{"compound": "BHOC(CH3)(CHC(CH3)(O))* → acac* + BH* on Ir(111)", "system": "acac: acetylacetonate", "method": "r²SCAN+rVV10//rev-vdW-DF2", "remark": "the same calculation in rev-vdW-DF2 missed its lab check", "ETS − EIS, with the adsorbed reactant as initial state [eV]": 0.69}
{"compound": "AlOF (amorphous)", "system": "ligand transfer F* + SiCl2(CH3)2 → Cl* + SiFCl(CH3)2, which hands Cl to a top Al atom (originally bonded to 4 F and 2 O), 1.39 nm² cell", "method": "r²SCAN+rVV10", "remark": "not checked against measurements; one site of one small amorphous model; the starting site has a lower form", "initial-state adsorption energy E_ads (negative values indicate binding) [eV]": -0.82, "energy of the separated products relative to the separated reactants [eV]": -0.14, "ΔE from separated reactants to adsorbed products, prior to desorption [eV]": -1.28, "product desorption energy [eV]": 1.14}
{"compound": "monoclinic ZrO2", "space_group": "P2_1/c", "system": "Cr_Zr, net spin 0 μB at charge +2 and 1 μB at charge +1", "method": "HISS", "remark": "the same atoms are lower as another defect; the spin is unsure; the host itself traps this carrier about as well; this method missed its lab check", "ε(+/2+) − Ev [eV]": 0.44, "Ec − ε(+/2+) [eV]": 5.69}
{"compound": "reaction Al(C2H5)3* → Al(C2H5)2* + C2H5* on Al/Ni-terminated NiAl(110) precovered with 6.4 CO per nm²", "system": "0.94 nm² cell", "method": "r²SCAN+rVV10//rev-vdW-DF2", "remark": "the same calculation in rev-vdW-DF2 missed its lab check on clean surfaces' barriers; the saddle has no imaginary mode on a rigid slab", "ETS − EIS, with the adsorbed reactant as initial state [eV]": 0.12, "transition-state level on the energy profile, with the gas-phase reactant as zero [eV]": -0.75}
{"compound": "Cl-covered Si(001)-2×1, strained by +3.0% in its plane", "system": "reaction C (second layer) + Si (top layer) → C (top layer) + Si (second layer) (direct exchange between the top two layers; the two bonded atoms swap places directly, with no adatom or vacancy to help), 2.51 nm² cell", "method": "transition-state theory on RPBE//r²SCAN+rVV10", "remark": "not checked against measurements", "log10 k (k in s⁻¹) at 400 °C": -5.9, "log10 k (k in s⁻¹) at 600 °C": -1.5, "log10 k (k in s⁻¹) at 800 °C": 1.2, "log10 k (k in s⁻¹) at 1000 °C": 3.1}
{"compound": "amorphous InGaZnO4 with 6.9 OH per nm²", "system": "reaction C6H6N* + H* → aniline at a full inhibitor layer of aniline (bound by aniline + OH* → C6H6N* + H2O; 4.3 per nm²), 1.16 nm² cell", "method": "optB88-vdW//r²SCAN+rVV10", "remark": "r2SCAN+rVV10 missed its lab check on layers' densities and losses; one patch of a glass that a learned potential made; the slab has a lower form", "ΔE‡ [eV]": 1.52, "reaction energy excluding product desorption [eV]": 0.56, "ΔE_rxn (separated products) [eV]": 1.62, "desorption energy of the gaseous by-product [eV]": 1.06}
{"compound": "the transition state of the gas-phase protolysis SiCl4 + N2H4 → SiCl3NHNH2 + HCl", "system": "singlet path", "method": "ωB97X-D3(BJ)", "imaginary frequency ν‡ (absolute value) [cm-1]": 190, "net charge of the first reactant fragment from Hirshfeld population analysis [e]": -0.30}
{"compound": "amorphous oxide with a metal composition of In:Ga:Zn = 2:2:1", "system": "O atom (bonded to 1 In, 2 Ga and 1 Zn; 2.36 Å from the defect) at interstitial H (charge +1; as a hydroxyl; nearest metals Ga at 2.4 Å, Zn at 2.5 Å, Ga at 2.5 Å, Ga at 2.8 Å and In at 2.9 Å)", "method": "LAK on r²SCAN geometries", "remark": "such values missed their lab check; a learned potential made the glass; includes a lasting rearrangement of the glass", "C_Q(¹⁷O) [MHz]": 3.81}
{"compound": "loss of Br⁻ from GeBr3 on gas-phase electron attachment to leave neutral GeBr2", "method": "CCSD(T)//ωB97X-D3(BJ)", "remark": "not checked against measurements", "thermochemical onset at 0 K [eV]": -1.84}
{"compound": "monoclinic-phase (001) HfO2 on top of a-SiO2", "system": "Si atom (bonded to 3 O at 1.68 to 1.70 Å and 1 Hf at 2.75 Å; 1.8 Å from the defect's centre; 0.7 Å into the amorphous SiO2 from the interface) at an O vacancy (charge -1; spin moment 1 μB; 0.5 Å into the monoclinic HfO2 from the interface) in a stack", "method": "HSE06 ΔSCF", "remark": "atoms' shifts narrowly missed their lab check; one small model of the interface; the mean of any spin-split line; the frozen core made Si's shifts 12% too large in test molecules", "EB(Si 2p, with defect) − EB(Si 2p, same atom without defect) [eV]": -2.49}
{"compound": "gaseous HfBr2", "system": "name: hafnium dibromide", "method": "ωB97M-V//ωB97X-D3(BJ)", "remark": "spin-contaminated", "GS spin multiplicity": 1}
{"compound": "HfO2:Sr (Pca2₁, 3.12% cation-site substitution, 1.56% of O sites vacant for charge balance)", "system": "(001) film at +1% biaxial strain, one quasi-random Hf31SrO63 cell", "method": "r²SCAN+rVV10", "remark": "not checked against measurements", "⟨ε^S⟩, static relative permittivity": 22.1, "ε⊥ (static, normal to the film plane, fixed strain)": 22.8, "mean electronic dielectric constant": 4.67, "static dielectric constant along the long a axis at fixed strain": 19.7, "low-frequency dielectric constant along [010], clamped cell": 23.8, "low-frequency dielectric constant along [001], the polar axis, at constant strain": 22.8}